First-principles data

| crystal | symmetry | case | method | remark | Marcus electron-capture barrier, q = +6 [eV] |
|---|---|---|---|---|---|
| monoclinic HfO2 | P21/c | P on O's site, on the O site with 3 Hf neighbours at a mean 2.08 Å, net spin 1 μB at charge +6 and 0 μB at charge +5, in a metastable form at charge +5 | DD-r2SCAN | it has rearranged away from the named sites; one charge is never the lowest (negative U); an unsure charge correction; one vibration describes it poorly; such barriers missed their lab check, and real ones can be far lower | 0.65 |